{"compound": "tetragonal Ru2MoTiAs2", "space_group": "P-4m2", "method": "r2SCAN", "E_form [eV per atom]": -0.5}
{"compound": "orthorhombic CuCa2", "space_group": "Pnma", "method": "r2SCAN", "E_form [eV per atom]": -0.1}